Q: What does DFT-r2SCAN give for a neutral Ir-on-In antisite defect in Ba3 In4 Ir4 (I-42m) (vs. pure elements, 33 atoms/cell)?
A: The defect formation enthalpy ΔHf is 1.01 eV.

Task: estimate the PBEsol+D3(BJ) result for a neutral Ag-on-Au antisite defect in sylvanite (AuAgTe4) (vs. pure elements, 24 atoms/cell) (remark: doubtful: it includes the strain energy of another functional's geometry).
Answer: defect formation enthalpy ΔHf 0.30 eV

Task: estimate the DFT-r2SCAN result for a neutral Ge-site vacancy (site 4 of 8) in Fe1 Ge8 Y4 (Pmm2) (vs. pure elements, 26 atoms/cell).
Answer: defect formation enthalpy ΔHf 1.18 eV

Q: What does r2SCAN+SOC give for a neutral Al vacancy (next to 3 N and 1 P) in In2Al2N3P (Pm) (32-atom cell, from the pure elements) (remark: doubtful: it includes the strain energy of another functional's geometry)?
A: The defect formation enthalpy ΔHf is 3.40 eV.

Q: What does r2SCAN+rVV10 give for a neutral Pt vacancy in MgPtAl (Pnma) (24-atom cell, from the pure elements) (remark: doubtful: it includes the strain energy of another functional's geometry)?
A: The defect formation enthalpy ΔHf is 3.20 eV.

Task: estimate the DFT-r2SCAN result for a neutral Co vacancy in YbCo2 (Fd-3m) (24-atom cell, Co-rich) (remark: doubtful: it includes the strain energy of another functional's geometry).
Answer: defect formation enthalpy ΔHf 1.57 eV

Q: What does DFT (LDA) give for a neutral In-site vacancy (site 4 of 7) in Ga1 In7 S2 Se6 (P1) (vs. pure elements, 32 atoms/cell) (remark: doubtful: it includes the strain energy of another functional's geometry)?
A: The defect formation enthalpy ΔHf is 2.41 eV.

Q: What does PET-OMat-S (machine-learned potential) give for a neutral Nb-on-Ta antisite defect (site 2 of 2) in N5 Nb1 Ta2 V2 (P3m1) (vs. pure elements, 40 atoms/cell)?
A: The defect formation enthalpy ΔHf is 0.14 eV.

Q: What does DFT-PBEsol give for a neutral Al-on-Zn antisite defect in Al1 Ba1 Ga2 Zn1 (I-4m2) (vs. pure elements, 25 atoms/cell)?
A: The defect formation enthalpy ΔHf is -0.18 eV.

Q: What does DFT (LDA) give for a neutral Sb-on-I antisite defect in I1 Sb1 Te1 (C2/m) (vs. pure elements, 36 atoms/cell) (remark: doubtful: it includes the strain energy of another functional's geometry)?
A: The defect formation enthalpy ΔHf is 2.44 eV.

Q: What does DFT-HSE06 give for neutral interstitial O in N1 Ni1 O1 Sc1 (Pmmm) (vs. pure elements, 32 atoms/cell) (remark: doubtful: it includes the strain energy of another functional's geometry)?
A: The defect formation enthalpy ΔHf is 1.22 eV.

Task: estimate the DFT-PBEsol result for a neutral Hf-on-Ir antisite defect in Ca2 Hf1 Ir3 (P63/mmc) (vs. pure elements, 36 atoms/cell).
Answer: defect formation enthalpy ΔHf 1.56 eV

Task: estimate the PET-OMAD-S (machine-learned potential) result for a neutral Sc-on-In antisite defect in In2 O1 Sc4 (I4/mmm) (vs. pure elements, 35 atoms/cell).
Answer: defect formation enthalpy ΔHf 2.43 eV

Task: estimate the SevenNet-0 (machine-learned potential) result for a neutral La vacancy in La2Ni2Zn (Immm) (30-atom cell, from the pure elements).
Answer: defect formation enthalpy ΔHf 1.66 eV

Task: estimate the DFT-r2SCAN result for a neutral Al-site vacancy in Al2 Mn1 Pd1 Pt2 Ti2 (P-4m2) (vs. pure elements, 32 atoms/cell) (remark: doubtful: it includes the strain energy of another functional's geometry).
Answer: defect formation enthalpy ΔHf 2.58 eV

Task: estimate the DFT-HSE06 result for a neutral Sr-site vacancy in Mg8 Sr1 Zn4 (I4/mmm) (vs. pure elements, 52 atoms/cell) (remark: doubtful: it includes the strain energy of another functional's geometry).
Answer: defect formation enthalpy ΔHf 2.08 eV

Task: estimate the DFT-HSE06 result for a neutral As-site vacancy (site 2 of 2) in Al3 As1 N2 (P3m1) (vs. pure elements, 48 atoms/cell) (remark: doubtful: it includes the strain energy of another functional's geometry).
Answer: defect formation enthalpy ΔHf -0.32 eV

Task: estimate the DFT-HSE06 result for neutral interstitial Zr in In2 Mg1 Pd1 Pt2 Zr3 (Cm) (vs. pure elements, 27 atoms/cell) (remark: doubtful: it includes the strain energy of another functional's geometry).
Answer: defect formation enthalpy ΔHf 3.53 eV

Q: What does MS1 give for a neutral In-on-As antisite defect (site 3 of 5) in As5 Ga1 In4 (Cm) (vs. pure elements, 30 atoms/cell) (remark: doubtful: it includes the strain energy of another functional's geometry)?
A: The defect formation enthalpy ΔHf is 2.18 eV.

Task: estimate the DFT-r2SCAN result for a neutral Ti-on-Ni antisite in TiNi2Al (P63/mmc) (32-atom cell, from the pure elements).
Answer: defect formation enthalpy ΔHf 2.06 eV

Q: What does DFT-HSE06 give for a neutral Ta-on-Ga antisite defect in Ga1 Pt6 Ta1 (P4/mmm) (vs. pure elements, 32 atoms/cell) (remark: doubtful: it includes the strain energy of another functional's geometry)?
A: The defect formation enthalpy ΔHf is 0.24 eV.

Task: estimate the SevenNet-0 (machine-learned potential) result for a neutral Ru-on-Zn antisite in VRu2Zn (Fm-3m) (32-atom cell, from the pure elements).
Answer: defect formation enthalpy ΔHf 0.76 eV

Task: estimate the DFT-r2SCAN result for a neutral As-on-Sb antisite (site 2 of 2) in Al4As3Sb (P3m1) (64-atom cell, from the pure elements).
Answer: defect formation enthalpy ΔHf -0.94 eV

Task: estimate the SevenNet-0 (machine-learned potential) result for a neutral B interstitial defect in Au3 Cu13 (Amm2) (32-atom supercell, Au-rich conditions).
Answer: defect formation enthalpy ΔHf 1.16 eV

Q: What does vdW-DF2 give for a neutral Pt-on-Al antisite defect (next to 6 Al and 6 Cu) in Al3 Cu3 Pt1 (R3m) (vs. pure elements, 28 atoms/cell) (remark: doubtful: it includes the strain energy of another functional's geometry)?
A: The defect formation enthalpy ΔHf is -0.89 eV.

Task: estimate the SOGGA result for a neutral As-site vacancy (next to 3 Ga and 1 In) in As2 Ga1 In6 Sb5 (Cm) (vs. pure elements, 42 atoms/cell) (remark: doubtful: it includes the strain energy of another functional's geometry).
Answer: defect formation enthalpy ΔHf 1.82 eV

Q: What does DFT-HSE06 give for a neutral Mn-site vacancy in Mn1 Ta1 V1 (Imma) (vs. pure elements, 36 atoms/cell) (remark: doubtful: it includes the strain energy of another functional's geometry)?
A: The defect formation enthalpy ΔHf is 1.76 eV.

Q: What does BEEF-vdW give for a neutral vanadium-site vacancy in N2 Rb1 V1 (Fd-3m) (vs. pure elements, 32 atoms/cell) (remark: doubtful)?
A: The defect formation enthalpy ΔHf is 10.56 eV.

Q: What does r2SCAN+D3(BJ)-ATM give for a neutral S-site vacancy in Mg4 S1 Te3 (Pmm2) (vs. pure elements, 32 atoms/cell) (remark: doubtful: it includes the strain energy of another functional's geometry)?
A: The defect formation enthalpy ΔHf is 4.97 eV.

Q: What does DFT-PBEsol give for a neutral O-site vacancy (site 1 of 4) in Ba2 O9 Ta5 (P4/mmm) (vs. pure elements, 32 atoms/cell)?
A: The defect formation enthalpy ΔHf is 6.16 eV.

Q: What does PET-OMat-S (machine-learned potential) give for a neutral Pt-on-Co antisite defect in Co2 Pt1 Te4 (Fd-3m) (vs. pure elements, 28 atoms/cell)?
A: The defect formation enthalpy ΔHf is -0.44 eV.

Q: What does PET-OMat-S+D3(BJ) (machine-learned potential) give for a neutral Sn-on-Cd antisite in Cd2SnBr6 (C2/m) (36-atom cell, from the pure elements)?
A: The defect formation enthalpy ΔHf is 0.25 eV.